First-principles data

low-density amorphous structure of InGaZnO4 at 4.75 grams per cubic centimetre, O atom (neighbours Ga at 1.88 Å (which has 4 O), In at 2.12 Å (5 O), In at 2.20 Å (5 O), In at 2.51 Å (5 O); 2.2 Å from the defect) at an O vacancy holding one H (charge +1; as H on metal; the missing O was bonded to 2 In and 1 Ga; nearest metals Ga at 1.8 Å, In at 2.3 Å, In at 2.4 Å, Ga at 3.3 Å and Zn at 3.4 Å) by LAK on r2SCAN geometries (remark: such values missed their lab check; a learned potential made the glass) => ¹⁷O quadrupolar coupling constant C_Q 2.53 MHz, quadrupolar asymmetry 0.33